Calculated properties

YTi4Cu3O12 (Im-3)
functional: DFT (PBEsol)
net magnetization: 0.1 μB/atom

filled skutterudite NaFe4Sb12
functional: DFT (PBE)
net magnetization: 0.2 μB/atom

BaAgV2F11 (I4/m)
functional: PBE+U
net magnetization: 0.1 μB/atom

CoCu2 (C2/m)
functional: DFT (PBE)
net magnetization: 0.5 μB/atom

NbCrN2 (P-6m2)
functional: DFT (PBEsol)
net magnetization: 0.1 μB/atom

MnGeO4 (Cmmm)
functional: LAK
remark: not the ground state
net magnetization: 0.5 μB/atom

NbNiCo2 (P4/mmm)
functional: DFT-LDA
net magnetization: 0.1 μB/atom

Mg2Co3O5 (I-4m2)
functional: vdW-DF-cx
net magnetization: 0.7 μB/atom